DFT results

## Sr3MgGe2O8 (space group C2/c), at 300 K
r2SCAN results
lattice thermal conductivity within one 100 nm grain (a): 1.4 W/(m K)
lattice thermal conductivity within one 100 nm grain (b): 1.3 W/(m K)
lattice thermal conductivity within one 100 nm grain (c): 1.5 W/(m K)

## Ca2Bi (space group I4/mmm)
HSE06+SOC results
undoped conductivity over relaxation time (300 K): 0.00071 ×10¹⁸ per Ω m s
undoped conductivity over relaxation time (600 K): 0.14 ×10¹⁸ per Ω m s
undoped conductivity over relaxation time (900 K): 1.0 ×10¹⁸ per Ω m s